Simulation summary

crystal & space group & system & functional & theoretical band gap [eV] \\
\hline
Al2Ca3O6 & R-3m, rhombohedral & - & HSE06 & 4.7 \\
sulvanite NbCu3Te4 & P-43m, cubic & start: HSE06 & GW (G0W0 from HSE06) & 1.6 \\
Pd7SrSe16O40 & P-1, triclinic & - & HSE06+D3 & 3.0 \\
Ga17AlO42As6 & P1, triclinic & - & r2SCANh & 4.5 \\
Bi2Ge3O9 & P63/m & - & HSE06 & 4.5 \\
Ti8O2N3 & C2/m & - & r2SCAN & 0.0 \\
Ti8Si & I4/mmm, tetragonal & - & r2SCAN & 0.0 \\
WBi15Y16O48 & R3, rhombohedral & - & HSE06 & 1.9 \\
CaSbO3 & P21/c, monoclinic & - & HSE06 & 2.5 \\
Sr2Mg(AsO4)2 & P21/c & - & HSE06 & 5.6 \\
Sb4As2Se3 & P-3m1 & - & HSE06 & 0.0 \\
CaPbAl4O8 & P21 & - & G0W0 with spin-orbit coupling & 5.9 \\
CoCu2LaBa2O7 & Pmmm, orthorhombic & - & r2SCAN & 0.0 \\
CaMn3(P2O7)2 & P21/c & - & r2SCAN+U & 4.2 \\
In17Al6O36B & P1, triclinic & - & HSE06 & 2.9 \\
Cu7Ge & Fm-3m, cubic & - & PBEsol & 0.0 \\